First-principles data

[harmonic transition-state theory on r2SCAN+rVV10//rev-vdW-DF2] reaction CuI* → Cu* + I* on Al-terminated θ-CuAl₂(001) precovered with 6.2 C₂H₅ per nm², 1.46 nm² surface supercell (remark: the same calculation in rev-vdW-DF2 missed its lab check on clean surfaces' barriers; the surface itself rearranges; the layer rearranges into a higher form than its reference, and a lower one may exist; the layer has a lower arrangement that the search missed; the barrier may be too high, as the path starts above the reactants' lowest state; the saddle has no imaginary mode on a rigid slab): log10 of the forward rate coefficient in s⁻¹ at 200 °C = 4.3, log10 of the forward rate coefficient in s⁻¹ at 300 °C = 5.7, log10 of the forward rate coefficient in s⁻¹ at 400 °C = 6.6
[r2SCAN ΔSCF on HSE06 geometries] non-crystalline Al₂O₃ layer over a non-crystalline In₃GaZn₂O₈ underlayer, O atom (bonded to 3 Al at 1.73 to 1.89 Å; 2.9 Å from the defect's centre; 3.2 Å into the amorphous Al2O3 from the interface) at an O vacancy with added N (charge -1; 5.3 Å into the amorphous Al2O3 from the interface) in a stack (remark: atoms' shifts narrowly missed their lab check; one small model of the interface): O 1s binding energy shift relative to the average inside the defect-free amorphous Al₂O₃ = -0.74 eV
[r2SCAN] interstitial H near the interface of amorphous Al2O3 on ZnO(11-20), within amorphous Al₂O₃, 1.8 Å off interface 1, attached to 1 O in charge state q = +1, to 1 Al in charge state q = -1 (remark: one site in one model; shallow levels aren't counted): q (E_VBM ≤ EF ≤ E_CBM, ZnO) = 1 e
[PBEsol ΔSCF on r2SCAN+rVV10 geometries] AlN(0001) surface with three F atoms per four surface Al atoms, surface Al atom (bonded to 3 N, and to C and Zn of the adsorbate; 1.7 Å below the adsorbate-free surface's top heavy atom; one of 2 alike) beside intact adsorbed ZnEt2, adsorbed at a surface density of 1.00 × 10¹⁴ per cm² (remark: its lab check passed, but had no case like this; the slab has an unscreened polarization field; the slab's own field lowers the top's lines by roughly 0.55 eV against the substrate's; at best metastable, as a reacted form is lower; a bond of the surface opens): aluminum 2p3/2 core-electron binding energy shift (ΔCEBE) from the same level in the substrate = 0.14 eV
[CCSD(T)//ωB97X-D3(BJ)] gas-phase ion-pair formation e⁻ + IrCp(NH3) → IrCp⁻ + NH3⁺ + e⁻ (remark: not checked against measurements): 0 K thermochemical threshold energy = 10.51 eV
[r2SCAN+rVV10] bare rutile TiO2(110), ligand transfer O* + BF3 → O-BF2* + F*, which hands F to a top Ti atom (originally bonded to 5 O), 1.15 nm² cell (remark: not checked against measurements; sensitive to the slab's thickness): adsorption energy of the reactant in the initial state, negative when bound = -1.14 eV, ΔE_rxn (separated reactants → product) = -1.52 eV, reaction energy relative to the separated reactants, at the most favorable site found = -1.58 eV
[r2SCAN] elemental silicon in #227, ordered S-for-Si substitution (1 per 16 Si sites), cell formula Si₁₅S, SG R3m, charge 0 (remark: a metastable form, as the cell has a lower one with no load): average lattice parameter a referred to the host unit cell = 5.436 Å, average cell angle ⟨α⟩ in the parent-cell basis = 89.33 degrees, mean interaxial angle β of the host cell = 89.33 degrees, mean cell angle γ of the host's cell = 89.33 degrees
[LDA] sphalerite-type GaN with Mg and Sn occupying 12.5% and 12.5% of the cation sublattice, respectively, σ = 0, single SQS configuration, Ga₃₆Mg₆Sn₆N₄₈ (remark: not checked against measurements): unit-cell parameter a = 4.535 Å
[ωB97M-V with measured sublimation enthalpies and rev-vdW-DF2's formation energy of the solid] reaction Rh(CH2CHCH2)3(g) + Al(CH3)3(g) → RhAl(s) + 5/2 CH3CHCH2(g) + 9/4 C2H4(g) (remark: this method missed its lab check): change in enthalpy on reaction, ΔH, at 298 K = -2.75 eV
[r2SCAN+rVV10 with HSE06 band edges] orthorhombic diantimony triselenide, potassium atom occupying an antimony lattice site, substitutional on Wyckoff letter c (multiplicity 4), selenium coordination number 6, mean neighbour distance 2.95 Å: (2-/0) CTL above the VBM = 0.36 eV, (2-/0) CTL below the CBM = 1.05 eV
[G0W0@ωB97X-D3(BJ)//ωB97X-D3(BJ)] gaseous ReOF3, name: trifluorooxorhenium (remark: not checked against measurements): IE of occupied level 13, numbered from the top with degenerate levels merged = 18.0 eV, IE of occupied level 14, numbered from the top with degenerate levels merged = 30.6 eV, IE of occupied level 15, numbered from the top with degenerate levels merged = 36.7 eV, IE of occupied level 16, numbered from the top with degenerate levels merged = 37.3 eV
[r2SCAN+rVV10] pristine β-Si₃N₄(0001), band of the C-H stretch of CH3 bonded to Si (the higher in wavenumber of 2 such; one mode per cell) at the reacting site after the step SiMe3(NMe2) → SiMe3* + NMe2*, 1.5 nm² supercell (remark: not checked against measurements; the product may have lower forms): infrared intensity I⊥ (per cell, field perpendicular to the surface plane) = 0.0 km/mol